Calculated properties

DFT (r2SCAN) run on V7FeB8 in Pmm2 finished: B_0 = 278 GPa
DFT (r2SCAN) run on Mn9Ga8S20 in P3m1 (remark: the magnetic order is undecided) finished: maximum magnetic moment on an individual atom = 4.30 μ_B, magnetization = 0.07 T, energy gain of the FM state over the most stable alternative spin configuration = -71 meV per magnetic atom